mBEEF run on Ca-La-Ru compound Ca2La2Ru in No. 123 finished: N(E) within ~0.4 eV of EF = 0.925 states/eV per atom
HSE06+D3(BJ) run on AuAsTe in No. 8 finished: cell volume per atom = 22.7 Å3/atom
r2SCAN-L run on Sc2Ge (scandium germanide) in No. 194 finished: E_form = -0.59 eV/atom
evGW@r2SCAN run on LaSeCl in No. 216 finished: calculated bandgap = 5.12 eV
PBEsol+SOC run on CoNiTe2O2 in No. 99, -1.2% biaxial strain in the (001) plane finished: N(E) within ~0.2 eV of EF = 0.663 states/eV per atom, largest single-site spin moment (m_max) = 0.460 μ_B, max. abs. orbital moment on a single atom = 0.067 μ_B
r2SCAN run on GaSb in R-3m, +2% uniaxial strain along [0001] finished: a-axis length = 4.329 angstrom, lattice parameter c = 21.77 angstrom, density = 5.399 g/cm³, average nearest-neighbour interatomic distance = 2.584 angstrom, shortest center-to-vertex distance in the Ga coordination polyhedron = 2.494 angstrom, longest Ga–X distance (X = first-shell neighbor) = 2.674 angstrom; vs experimental value: unstrained GaSb (F-43m): density = 5.6137 g/cm³ (single crystal, 298 K)
PBEsol run on AlGaSe5 in I-4 finished: orientationally averaged electronic relative permittivity εr,∞ = 10.77, polarization-averaged long-wavelength refractive index = 3.282
r2SCAN run on Pt3Pd3GeSi2 in No. 189 finished: E_form = -0.64 eV/atom
PBEsol+D3(BJ) run on CsCdP in P63/mmc finished: K0 = 36 GPa
BEEF-vdW run on Ba3PCl3 in No. 221 finished: K0 = 28 GPa
r2SCAN run on Au6Bi3Te2Se in Cm, on the lattice of Au6Sb3Te2Se finished: calculated bandgap = 0.00 eV
SevenNet-l3i5 (machine-learned potential) run on BaO4Br2 in No. 68 finished: cell volume per atom = 22.2 Å3/atom
HSE06+D3(BJ) run on AsSI in No. 12 (remark: without LO-TO splitting) finished: highest-frequency Γ mode without LO–TO splitting = 387 1/cm
PBEsol run on Sc2SnGeO7 in No. 8 finished: elastic Debye temperature θD = 448.4 K
r2SCAN run on Ca-Ag-Ga compound CaAg2Ga3 in No. 191 finished: cell volume per atom = 19.1 Å3/atom
PET-MAD-S 1.6 (machine-learned potential) run on Ag-Zn compound AgZn4 in No. 12 finished: arithmetic mean of the Voigt and Reuss shear moduli = 14.24 GPa, modulus of elasticity (Hill average) = 40.42 GPa, Poisson's ratio from the Hill-averaged bulk and shear moduli = 0.419, isotropic aggregate VP = 3.522 km s⁻¹, S-wave velocity of the polycrystalline material = 1.312 km s⁻¹, elastic Debye temperature θD = 180.5 K
PET-OMat-S (machine-learned potential) run on B2CS in No. 122 finished: E_form = -0.20 eV/atom
PBEsol run on K2LiAlH6 (potassium lithium aluminum hydride) in No. 225, +1.6% biaxial strain in the (001) plane finished: lowest q = 0 optical phonon frequency ν_opt (minus sign if imaginary) = 145.4 1/cm, orientationally averaged electronic relative permittivity εr,∞ = 3.652, polarization-averaged long-wavelength refractive index = 1.911, double refraction (ne − no) = -0.017
PET-MAD-S 1.6 (machine-learned potential) run on Hf2ZrTi3N6 (hafnium zirconium titanium nitride) in No. 12, -1.6% uniaxial strain along [100] finished: lowest q = 0 optical phonon frequency ν_opt (minus sign if imaginary) = 109.1 1/cm
PBEsol run on Na2ZnHfSeS3 in No. 8 (remark: doubtful) finished: directional harmonic mean hole mass ⟨1/mh*⟩⁻¹ = 1.300 m_0
HSE06 run on Ga5P3Sb2 in R3m, +1.6% uniaxial strain along [11-20], other dimensions held finished: calculated Eg^dir = 0.297 eV, energy difference ΔE with respect to the unstrained lattice = 2.826 meV atom⁻¹, σ (uniaxial, tension positive) = 2.291 GPa
LDA run on KFePb2O6 (potassium iron lead oxide) in No. 146 (remark: not the ground state; doubtful: it relaxed to a cell whose proportions differ from the given one's by over 8%) finished: calculated bandgap = 0.00 eV
PET-OMAD-S (machine-learned potential) run on stannite Cu2CdSiTe4 in I-42m finished: arithmetic mean of the Voigt and Reuss shear moduli = 19.89 GPa, modulus of elasticity (Hill average) = 53.06 GPa, elastic tensor component C11 = 70.83 GPa, elastic tensor component C12 = 44.60 GPa, elastic tensor component C13 = 45.63 GPa, elastic tensor component C33 = 65.96 GPa
r2SCAN run on NiAlAs (nickel aluminum arsenide) in No. 216 finished: lowest q = 0 optical phonon frequency ν_opt (minus sign if imaginary) = 201.8 1/cm